Computed values

compound; symmetry; theory; ρλ product along the least favorable axis [×10⁻¹⁶ Ω m²]
Hf₂ZrAlN; Cmcm, #63; r²SCAN; 54.5